DFT results

Fe3Co3Ga2 in Pmmm by DFT-r2SCAN → absorption of a small sphere in water (400 to 700 nm) 15 μm²/μm³, absorption of a small sphere in water (700 to 1350 nm) 5.3 μm²/μm³
Rb3NaTh2S6 in C2/m by r2SCAN+rVV10 → mean Bader basin volume (Rb) 28.1 Å³, mean Bader basin volume (Na) 10.0 Å³, mean Bader basin volume (Th) 21.1 Å³, mean Bader basin volume (S) 35.6 Å³
B2HfV in Amm2, #38 by DFT-r2SCAN → states at Fermi level with spin-orbit coupling 0.36 per eV per atom, cohesive energy with spin-orbit coupling 6.53 eV/atom
C15 Ni2Zr by DFT-r2SCAN → mean Bader basin volume (Zr) 13.8 Å³, mean Bader basin volume (Ni) 13.8 Å³
CuEu2Te4 in P-4m2, #115 by r2SCAN+rVV10 → magnetic moment 1.92 μB/atom
IrNbRhW in I-4m2, #119 by DFT-r2SCAN → electrons per atom (filled shells, Nb 4d) 4.2, band centre from the Fermi level (filled shells, Nb 4d) -2.80 eV, electrons per atom (filled shells, W 5d) 4.8, band centre from the Fermi level (filled shells, W 5d) -2.80 eV, electrons per atom (filled shells, Rh 4d) 8.2, band centre from the Fermi level (filled shells, Rh 4d) -3.09 eV
B2IrRu in P-6m2, #187 by DFT-r2SCAN → resistivity times mean free path along worst axis 28.0 ×10⁻¹⁶ Ω m²
Mn2O11P3 in P-1, #2 by r2SCAN+U → magnetisation 0.43 T